1. NbRhRuSc (No. 216), neutral Ru-on-Sc antisite defect, 32-site supercell: r²SCAN density of states within about 0.4 eV of the Fermi level 0.709 states/eV per atom
2. Ge3Mo4Si5 (No. 99), neutral Mo-on-Ge antisite defect (site 3 of 3), 48-site supercell: r²SCAN density of states within about 0.4 eV of the Fermi level 0.223 states/eV per atom
3. B4FeHf (No. 65), N replacing B (site 2 of 3), on 1 of 16 sublattice sites: GGA-PBEsol density of states within about 0.4 eV of the Fermi level 0.372 states/eV per atom
4. Nb2WMoS8 (Pm), Sb substituting for Nb (site 1 of 2), 1 in 4: rev-vdW-DF2 density of states within about 0.4 eV of the Fermi level 0.388 states/eV per atom
5. CuSiY (No. 194), Zn replacing Si, on 1 of 8 sublattice sites: GGA-PBEsol density of states within about 0.4 eV of the Fermi level 0.499 states/eV per atom
6. Co6IrNi5 (No. 65), Cu replacing Co (next to 4 Co, 2 Ir and 6 Ni), on 1 of 18 sublattice sites: GGA-PBEsol density of states within about 0.4 eV of the Fermi level 1.205 states/eV per atom, spin polarisation near the Fermi level -49.53 %, net spin moment of the cell 39.38 μB, largest spin moment on one atom 1.716 μB
7. TiTaV2O6 (R3), neutral Ti-on-V antisite (site 2 of 2), 40-atom cell: mBEEF (remark: doubtful) density of states within about 0.4 eV of the Fermi level 0.269 states/eV per atom, spin polarisation near the Fermi level -52.88 %, net spin moment of the cell 15 μB, largest spin moment on one atom 2.501 μB
8. AlB2-type zirconium diboride, Rh replacing Zr, on 1 of 8 sublattice sites: MS1 density of states within about 0.4 eV of the Fermi level 0.228 states/eV per atom